Calculated properties

Within r²SCAN, DyPt₂Si₂ [P4/nmm] is found to have a net moment of 0.93 μB per atom.

Pb3CGe2 [P3m1] was studied in r²SCAN+SOC, where its energy of formation equals 0.77 eV per atom.